orthorhombic CsRuIr2O6 (space group Cmcm) by r2SCAN meta-GGA (remark: the magnetic order is undecided) -> largest atomic moment 1.01 μB, magnetisation 0.10 T, size of the spin polarisation at Fermi level 13 %, lead of parallel spins over the best other order 0.0 meV per magnetic atom
tetragonal BaNi20N4 (space group P4/mmm) by r2SCAN meta-GGA (remark: the magnetic order is undecided) -> largest atomic moment 0.82 μB, magnetisation 0.30 T, size of the spin polarisation at Fermi level 56 %, lead of parallel spins over the best other order 0.0 meV per magnetic atom
hexagonal scandium dichloride (space group P6_3/mmc) by r2SCAN+D4 (remark: the magnetic order is undecided) -> largest atomic moment 0.51 μB, magnetisation 0.00 T, lead of parallel spins over the best other order -1 meV per magnetic atom
orthorhombic Sr2LaV2O7 (space group Cmcm) by r2SCAN meta-GGA -> largest atomic moment 1.13 μB, magnetisation 0.00 T, lead of parallel spins over the best other order -19 meV per magnetic atom
mariinskite (beryllium chromite) by HSE06 hybrid DFT -> largest atomic moment 2.48 μB, magnetisation 0.00 T, lead of parallel spins over the best other order -18 meV per magnetic atom [experiment: ordered moment = 2.75 μB (for Cr, 4.2 K, Cr II site)]
triclinic InGa6TcSi8O28 (space group P1) by r2SCAN meta-GGA -> largest atomic moment 2.32 μB, magnetisation 0.09 T
rhombohedral TiNb12Se25 (space group R3m) by r2SCAN+rVV10 (remark: the magnetic order is undecided) -> largest atomic moment 0.53 μB, magnetisation 0.05 T, size of the spin polarisation at Fermi level 16 %, lead of parallel spins over the best other order -2 meV per magnetic atom
orthorhombic Mn2Si (space group Cmcm) by r2SCAN meta-GGA -> largest atomic moment 3.51 μB, magnetisation 1.47 T, size of the spin polarisation at Fermi level 28 %
monoclinic Ta2MoO6 (space group P2/m) by r2SCAN+U -> largest atomic moment 1.85 μB, magnetisation 0.00 T, lead of parallel spins over the best other order -11.7 meV per magnetic atom
tetragonal NbMoPt6 (space group P4/mmm) by r2SCAN+rVV10 (remark: the magnetic order is undecided) -> largest atomic moment 0.60 μB, magnetisation 0.07 T, size of the spin polarisation at Fermi level 16 %, lead of parallel spins over the best other order 0.0 meV per magnetic atom
tetragonal SrMnSi (space group P4/nmm) by r2SCAN+rVV10 -> largest atomic moment 3.87 μB, magnetisation 0.00 T, lead of parallel spins over the best other order -282 meV per magnetic atom
orthorhombic Co2NS4 (space group Pca2_1) by r2SCAN+rVV10 (remark: the magnetic order is undecided) -> largest atomic moment 1.10 μB, magnetisation 0.23 T, size of the spin polarisation at Fermi level 100 %, lead of parallel spins over the best other order 0.0 meV per magnetic atom
monoclinic Ag2CrVSe4 (space group Cm) by r2SCAN+rVV10 (remark: the magnetic order is undecided) -> largest atomic moment 2.90 μB, magnetisation 0.35 T, lead of parallel spins over the best other order 0.5 meV per magnetic atom
monoclinic Ag3F5 (space group C2/m) by r2SCAN meta-GGA (remark: the magnetic order is undecided) -> largest atomic moment 0.43 μB, magnetisation 0.10 T, size of the spin polarisation at Fermi level 100 %
orthorhombic FeCo3Pt2 (space group Cmmm) by r2SCAN meta-GGA -> largest atomic moment 3.18 μB, magnetisation 1.47 T, size of the spin polarisation at Fermi level 61 %, lead of parallel spins over the best other order 64 meV per magnetic atom
MnGaGe (space group P4/nmm) by r2SCAN meta-GGA -> largest atomic moment 3.42 μB, magnetisation 0.00 T, size of the spin polarisation at Fermi level 0.00 %, lead of parallel spins over the best other order -18 meV per magnetic atom [experiment: ordered moment = 1.66 μB (Cu2Sb type, for Mn, M(I) site), saturation magnetisation = 0.417 T (293 K)]
orthorhombic Ca3CrN3 (space group Cmcm) by r2SCAN meta-GGA -> largest atomic moment 0.71 μB, magnetisation 0.00 T, lead of parallel spins over the best other order -23 meV per magnetic atom
tetragonal Nb3Co2Au3 (space group P4mm) by r2SCAN meta-GGA (remark: the magnetic order is undecided) -> largest atomic moment 1.72 μB, magnetisation 0.29 T, size of the spin polarisation at Fermi level 0.00 %, lead of parallel spins over the best other order 0.0 meV per magnetic atom
tetragonal Fe2RhPd (space group P4mm) by r2SCAN meta-GGA (remark: the magnetic order is undecided) -> largest atomic moment 3.21 μB, magnetisation 1.60 T, size of the spin polarisation at Fermi level 4 %, lead of parallel spins over the best other order 1 meV per magnetic atom
cubic Fe3Pd (space group Fm-3m) by r2SCAN meta-GGA -> largest atomic moment 3.17 μB, magnetisation 2.08 T, size of the spin polarisation at Fermi level 57 %, lead of parallel spins over the best other order 172 meV per magnetic atom
orthorhombic NaNiVO4 (space group Imma) by r2SCAN meta-GGA -> largest atomic moment 1.63 μB, magnetisation 0.00 T, lead of parallel spins over the best other order -3 meV per magnetic atom
tetragonal Ni5Fe4S4 (space group I4/m) by r2SCAN meta-GGA -> largest atomic moment 3.02 μB, magnetisation 0.00 T, size of the spin polarisation at Fermi level 0.00 %, lead of parallel spins over the best other order -29 meV per magnetic atom
tetragonal Ba3Ti2O6Br (space group P4/nmm) by r2SCAN+rVV10 -> largest atomic moment 0.39 μB, magnetisation 0.05 T, size of the spin polarisation at Fermi level 81 %, lead of parallel spins over the best other order 15 meV per magnetic atom
NaNdMnWO6 (space group Pc) by HSE06 hybrid DFT (remark: 4f moments left out) -> largest atomic moment 4.17 μB, magnetisation 0.00 T, lead of parallel spins over the best other order -8 meV per magnetic atom